Computed values

DFT-r2SCAN gives EuTa2WS6 in Amm2 a formation energy of -1.35 eV atom⁻¹.
DFT-r2SCAN gives Y2S3 in Immm a formation energy of -2.40 eV atom⁻¹. Measurements on Y2S3 (P21/m) find a formation enthalpy of -1180 kJ/mol (298 K).